{"compound": "FeCo₅In₄", "space_group": "P4/mmm", "method": "r2SCAN", "intensity reflection coefficient at 450 nm [%]": 48, "intensity reflection coefficient at 550 nm [%]": 54, "intensity reflection coefficient at 633 nm [%]": 50, "intensity reflection coefficient at 650 nm [%]": 50}
{"compound": "Sr3Ge3Si", "space_group": "C2/m", "method": "r2SCAN", "intensity reflection coefficient at 450 nm [%]": 44, "intensity reflection coefficient at 550 nm [%]": 42, "intensity reflection coefficient at 633 nm [%]": 43, "intensity reflection coefficient at 650 nm [%]": 43}
{"compound": "Ag₂Te₂Se₃", "space_group": "P1̄", "method": "r2SCAN+rVV10", "intensity reflection coefficient at 450 nm [%]": 56, "intensity reflection coefficient at 550 nm [%]": 55, "intensity reflection coefficient at 633 nm [%]": 55, "intensity reflection coefficient at 650 nm [%]": 55}
{"compound": "Mg₂WRh₃", "space_group": "P4/mmm", "method": "r2SCAN", "intensity reflection coefficient at 450 nm [%]": 53, "intensity reflection coefficient at 550 nm [%]": 58, "intensity reflection coefficient at 633 nm [%]": 64, "intensity reflection coefficient at 650 nm [%]": 64}
{"compound": "Y₂Sc₂Sn₂O", "space_group": "I4/mmm", "method": "r2SCAN", "intensity reflection coefficient at 450 nm [%]": 37, "intensity reflection coefficient at 550 nm [%]": 48, "intensity reflection coefficient at 633 nm [%]": 46, "intensity reflection coefficient at 650 nm [%]": 45}
{"compound": "HI2", "space_group": "C2/m", "method": "r2SCAN+rVV10", "intensity reflection coefficient at 450 nm [%]": 16, "intensity reflection coefficient at 550 nm [%]": 12, "intensity reflection coefficient at 633 nm [%]": 28, "intensity reflection coefficient at 650 nm [%]": 30}
{"compound": "Y₂NiP₂", "space_group": "P6₃/mmc", "method": "r2SCAN", "intensity reflection coefficient at 450 nm [%]": 34, "intensity reflection coefficient at 550 nm [%]": 43, "intensity reflection coefficient at 633 nm [%]": 39, "intensity reflection coefficient at 650 nm [%]": 40}
{"compound": "CaMg₆Ga₆", "space_group": "Immm", "method": "r2SCAN", "intensity reflection coefficient at 450 nm [%]": 74, "intensity reflection coefficient at 550 nm [%]": 76, "intensity reflection coefficient at 633 nm [%]": 79, "intensity reflection coefficient at 650 nm [%]": 80}
{"compound": "Pd3Pt4Zn2", "space_group": "C2/m", "method": "r2SCAN", "intensity reflection coefficient at 450 nm [%]": 58, "intensity reflection coefficient at 550 nm [%]": 65, "intensity reflection coefficient at 633 nm [%]": 70, "intensity reflection coefficient at 650 nm [%]": 70}
{"compound": "LaRhSi2", "space_group": "Pnma", "method": "r2SCAN", "intensity reflection coefficient at 450 nm [%]": 45, "intensity reflection coefficient at 550 nm [%]": 47, "intensity reflection coefficient at 633 nm [%]": 48, "intensity reflection coefficient at 650 nm [%]": 49}
{"compound": "Ag5Zn4Ga2", "space_group": "C2/m", "method": "r2SCAN", "intensity reflection coefficient at 450 nm [%]": 73, "intensity reflection coefficient at 550 nm [%]": 77, "intensity reflection coefficient at 633 nm [%]": 79, "intensity reflection coefficient at 650 nm [%]": 79}
{"compound": "Ga5Al", "space_group": "I4/mcm", "method": "r2SCAN", "intensity reflection coefficient at 450 nm [%]": 88, "intensity reflection coefficient at 550 nm [%]": 87, "intensity reflection coefficient at 633 nm [%]": 87, "intensity reflection coefficient at 650 nm [%]": 88}